According to r²SCAN molecular dynamics, a PKA on the O sublattice of Si2N2O (sinoite, lattice axes ordered c < b < a, site with 2 bonds to Si, 200-atom cell, 0 K, primary knock-on directed roughly 3° off one of its bonds, towards the atom at its other end, 3° from the nearest bond direction, 84° from the c axis, line passing 0.1 Å from the Si atom 1.6 Å ahead, single MD trajectory, recoil energy 51.4 eV) (remark: the pseudopotentials are a few % off in the closest collision) has a distance of the struck atom from its site (at 312.28 fs) of 4.13 Å.